crystal, system, method, remark, ΔE relative to the AbbA BcA configuration [meV per unit cell], vertical separation between the closest atomic planes of neighboring layers [Å], electrostatic potential jump from the vacuum below to the vacuum above [mV]
bilayer of HfSSe (S-Hf-Se from the bottom) on GaSe midway between AbbA BcA and AbbA CaB stacking, "site letters run upward, cations lowercase and anions uppercase, layers constrained to equal in-plane lattice constants", r2SCAN+rVV10, not checked against measurements, 18.48, 3.298, -80.3